Calculations on the (110) facet of Ti5Pd (P4/mmm) (slab thickness = 6.1 Å) with HSE12s yield a DOS near EF (about ±0.2 eV) of 0.919 states/eV per atom.

With DFT (r2SCAN), we obtain for a slab cut parallel to the (10-11) plane of Cr2Pd2C (about 7 Å thick, orientation given in the ordered crystal's axes, with manganese in place of the outermost chromium) a DOS near EF (about ±0.2 eV) of 0.626 states/eV per atom, a degree of spin polarisation around EF of 30.52 % and a largest atomic spin magnetic moment of 3.509 Bohr magnetons.

With BLYP, we obtain for Mg5La4Y (P4/mmm) a DOS near EF (about ±0.2 eV) of 1.079 states/eV per atom.

With r2SCAN+D3(BJ)+SOC, we obtain for the (110) facet of Ag3Cu2 (P4mm) (slab thickness = 6.1 Å) (remark: doubtful) a DOS near EF (about ±0.2 eV) of 0.246 states/eV per atom.

Calculations on the (10-10) facet of Hf3RhCo2Al3 (P-62m) (slab thickness = 17.8 Å) with r2SCAN+rVV10 yield a DOS near EF (about ±0.2 eV) of 0.657 states/eV per atom.

Calculations on the (110) facet of Pt3Cu2 (P4/m) (slab thickness = 17.2 Å) with DFT-PBEsol yield a DOS near EF (about ±0.2 eV) of 0.968 states/eV per atom.

Calculations on the (10-10) surface of HfMn2 (P63/mmc) (12.6 Å film) with DFT-PBEsol yield a DOS near EF (about ±0.2 eV) of 1.281 states/eV per atom, a degree of spin polarisation around EF of 17.67 % and a largest atomic spin magnetic moment of 3.024 Bohr magnetons.

With DFT-PBEsol, we obtain for PtAu2 (P-3m1) a DOS near EF (about ±0.2 eV) of 0.410 states/eV per atom and a ⟨vF⟩ of 8.211 10⁵ m/s.

Calculations on the (100) surface of Y3BiTe2 (C2/m) (12.3 Å film) with r2SCAN+SOC yield a DOS near EF (about ±0.2 eV) of 0.516 states/eV per atom.

With DFT (r2SCAN), we obtain for TaNbWSi6 (Fmm2) a DOS near EF (about ±0.2 eV) of 0.244 states/eV per atom.

With DFT (LDA), we obtain for a slab cut parallel to the (100) plane of Y8Ag2Ga (about 8 Å thick, orientation given in the ordered crystal's axes, with lithium in place of the outermost silver) a DOS near EF (about ±0.2 eV) of 1.358 states/eV per atom.

Calculations on the (001) facet of Ag2Al (C2/c) (slab thickness = 11.5 Å) with hybrid DFT (HSE06) yield a DOS near EF (about ±0.2 eV) of 0.251 states/eV per atom.

Calculations on the (001) facet of Ta2WGe6 (C222) (slab thickness = 13.4 Å) with hybrid DFT (HSE06) yield a DOS near EF (about ±0.2 eV) of 0.419 states/eV per atom.

Calculations on the (110) facet of Zr6C3N2 (C2/m) (slab thickness = 14.1 Å) with DFT-PBEsol yield a DOS near EF (about ±0.2 eV) of 0.426 states/eV per atom.

With AM05, we obtain for the (101) facet of RhPd5 (P4/mmm) (slab thickness = 10.6 Å) (remark: doubtful) a DOS near EF (about ±0.2 eV) of 2.160 states/eV per atom.

Calculations on YSc4Hf (Amm2) with hybrid DFT (HSE06) yield a DOS near EF (about ±0.2 eV) of 1.139 states/eV per atom.

With vdW-DF2, we obtain for the (10-10) facet of Cu3Ge (P63/mmc) (slab thickness = 13.6 Å) a DOS near EF (about ±0.2 eV) of 0.330 states/eV per atom.

Calculations on the (100) surface of Mg2Sn5 (P4/mbm) (5.2 Å film) with DFT-PBEsol (remark: doubtful) yield a DOS near EF (about ±0.2 eV) of 0.551 states/eV per atom.

With HISS+SOC, we obtain for the (100) facet of CaLa2Pt2 (P4/mbm) (slab thickness = 7.9 Å) a DOS near EF (about ±0.2 eV) of 0.621 states/eV per atom.

With DFT (r2SCAN), we obtain for the (110) facet of Zr2Al3 (P4/m) (slab thickness = 9.4 Å) a DOS near EF (about ±0.2 eV) of 0.696 states/eV per atom.

With hybrid DFT (HSE06), we obtain for a slab cut parallel to the (110) plane of TiTaWAl (t ≈ 12 Å, outermost Al atoms replaced with Ga) a DOS near EF (about ±0.2 eV) of 0.481 states/eV per atom.

Calculations on the (001) facet of Ti5Se4 (I4/m) (slab thickness = 6.9 Å) with r2SCAN+SOC yield a DOS near EF (about ±0.2 eV) of 1.036 states/eV per atom.

With DFT-PBEsol, we obtain for the (10-10) facet of Y3PtPd2In3 (P-62m) (slab thickness = 19.7 Å) (remark: doubtful) a DOS near EF (about ±0.2 eV) of 0.739 states/eV per atom.

With HSEsol, we obtain for a slab cut parallel to the (001) plane of WNiSi (about 10 Å thick, orientation given in the ordered crystal's axes, with titanium in place of the outermost tungsten) a DOS near EF (about ±0.2 eV) of 0.545 states/eV per atom.